formula & symmetry & system & method & remark & result \\
\hline
a-SiO$_2$ slab with 4.1 surface OH per nm² & - & reaction C6H15OSi* + H* → C6H16OSi at a full inhibitor layer of butyl(dimethylamino)dimethylsilane (bound by SiMe2(nBu)(NMe2) + H* → SiC6H15* + C2H7N; 2.1 per nm²), 1.45 nm² supercell & r²SCAN+rVV10 & an unconfirmed saddle; one patch of a glass that a learned potential made; the saddle covers only part of the step; the slab has a lower form & H-O distance at the transition state (a bond that the reaction forms) 0.96 Å; O-Si distance at the transition state (a bond that the reaction forms) 1.69 Å; O-H distance at the transition state (a bond that the reaction breaks) 2.14 Å; O-Si distance at the transition state (a bond that the reaction breaks) 2.66 Å; lower bound on the transition state's imaginary frequency 45 cm-1 \\
Ag & Fm-3m & interstitial H, under 1 bar of H2, if no compound forms & DFT-r2SCAN & - & log10 of the solubility in H atoms per host atom (100 °C) -11.8; log10 of the solubility in H atoms per host atom (400 °C) -7.8; log10 of the solubility in H atoms per host atom (800 °C) -5.8 \\
N$_2$ on Si-precovered Mo(110) (16.9 Si/nm²) & - & surface cell area 1.12 nm² & r²SCAN+rVV10//rev-vdW-DF2 & the same calculation in rev-vdW-DF2 missed its lab check on clean surfaces & adsorption energy (negative if bound) -0.13 eV \\
Ru & P6$_3$/mmc, hexagonal & In substituting for Ru at the I1 intrinsic stacking fault on (0001) & DFT-r2SCAN & this method missed its lab check; the reference site may not be converged & change in the fault energy per 1% of sites (estimated for a dilute random solution) -23.4 mJ/m² \\
indium zinc oxide (amorphous, 2 In per 1 Zn) & - & O atom (bonded to 3 In at 2.09 to 2.13 Å), undefected host, quenched structure no. 1 & r²SCAN with semicore states & such values missed their lab check; a learned potential made the glass & quadrupole coupling C_Q of ¹⁷O 3.67 MHz \\
amorphous In-Ga-Zn oxide (In:Ga:Zn = 1:3:6) & - & Zn atom (neighbours O at 1.92, 1.95 and 2.00 Å; nearest metal Zn at 2.93 Å; 1.85 Å from the defect) at an O vacancy (charge +1; the missing O was bonded to 1 Ga and 3 Zn; nearest metals Ga at 1.8 Å, Zn at 1.9 Å, Zn at 2.1 Å, Zn at 2.6 Å and Zn at 3.3 Å) & HSE06 on r²SCAN geometries & not checked against measurements; a learned potential made the glass; the isotropic part lacks core polarization; this form is never the stable one in HSE06 & isotropic ⁶⁷Zn hyperfine coupling 139 MHz; principal ⁶⁷Zn hyperfine value (smallest in size) 130 MHz; principal ⁶⁷Zn hyperfine value (middle in size) 133 MHz; principal ⁶⁷Zn hyperfine value (largest in size) 155 MHz \\
gaseous B(PH3) & - & name: (phosphine)boron & B2GP-PLYP-D3(BJ)//ωB97X-D3(BJ) & a ground state's spin is unsure & electronic energy of the quartet relative to the doublet 0.32 eV \\
a-HfO$_2$ slab with 6.7 surface OH per nm² & - & reaction O-[C3H9Si]* + Hf(OtBu)4 → O-Hf(OtBu)3* + [C3H9Si]OtBu (Hf(OtBu)4 = tetrakis(tert-butoxo)hafnium) at a full inhibitor layer of (dimethylamino)trimethylsilane (bound by SiMe3(NMe2) + H* → SiC3H9* + C2H7N; 2.5 per nm²), less one molecule per cell,, at a gas pressure of 10 Pa, in a 1.19 nm² simulation cell & transition-state theory on optB88-vdW//r²SCAN+rVV10 & not checked against measurements; an unconfirmed saddle; crowded by its periodic images; one patch of a glass that a learned potential made; the separated products may be too high; with estimated vibrations & log10 of the net rate per site in s⁻¹, ignoring competing reactions (150 °C) -14.5; log10 of the net rate per site in s⁻¹, ignoring competing reactions (250 °C) -11.7; log10 of the net rate per site in s⁻¹, ignoring competing reactions (350 °C) -11.1 \\
gaseous NbO2F⁺ & - & doublet, cation of: fluorodioxoniobium & ωB97X-D3(BJ) & - & harmonic wavenumber (mode 1 of 6 in ascending order) 178 cm-1; harmonic wavenumber (mode 2 of 6 in ascending order) 215 cm-1; harmonic wavenumber (mode 3 of 6 in ascending order) 250 cm-1; harmonic wavenumber (mode 4 of 6 in ascending order) 659 cm-1; harmonic wavenumber (mode 5 of 6 in ascending order) 775 cm-1; harmonic wavenumber (mode 6 of 6 in ascending order) 1076 cm-1 \\
a-Si$_3$N$_4$ slab terminated by NH$_2$ (4.3 nm⁻²) and NH (4.3 nm⁻²) & - & Hf(NO3)4 adsorbed, 1.16 nm² supercell & transition-state theory on r²SCAN+rVV10 & not checked against measurements; one patch of a glass that a learned potential made; the slab has a lower form & Arrhenius activation energy of molecular desorption (250 °C) 1.76 eV; log10 of the prefactor of molecular desorption in s⁻¹ (250 °C) 19.7; log10 of the rate constant of molecular desorption in s⁻¹ (150 °C) -1.4; log10 of the rate constant of molecular desorption in s⁻¹ (250 °C) 2.7; log10 of the rate constant of molecular desorption in s⁻¹ (350 °C) 5.4; log10 of the rate constant of molecular desorption in s⁻¹ (450 °C) 7.3 \\
extra carbon atom in an interstitial position near the SiO$_2$/SiC(1$\bar{1}$00) boundary (4H polytype) & - & 0.1 Å into the amorphous SiO2 from interface 1, bonded to 1 C + 1 O + 1 Si at charge +2, bonded to 1 C + 3 Si at charge -2 & DFT-r2SCAN & one site in one model; includes a wider rearrangement of the stack; the same calculation in HSE06 missed its lab check & transition level above valence band of 4H-SiC (+2/0) 0.46 eV; transition level above valence band of 4H-SiC (0/-1) 2.41 eV \\
SrBi$_3$ & Pm$\bar{3}$m, cubic & r2SCAN-relaxed structure & r²SCAN + Boltzmann transport with a constant mean free path & this method missed its lab check; without dispersion, so weakly bound layers or chains may lie too far apart; the bands' parts of the mean Hall coefficient nearly cancel, so unequal scattering could change even its sign & ordinary weak-field Hall coefficient at 295 K (negative if electron-like) 1.24 ×10⁻¹⁰ m³/C \\